Simulation summary

A (010)-oriented film of Ba$_3$In$_2$Bi$_4$ (about 7 Å thick (on the ordered crystal's own axes)) was studied in PBEsol, where its theoretical minimum vertical band gap equals 0.303 eV.